{"formula": "hexagonal ordered YNiGe0.5Si0.5", "sg": "P-6m2", "xc": "r2SCAN", "G [GPa]": 40.3, "Young's modulus [GPa]": 107, "Poisson's coefficient ν": 0.33, "ρ [g/cm^3]": 5.95, "bulk modulus [GPa]": 97.5, "universal elastic anisotropy index": 1.2}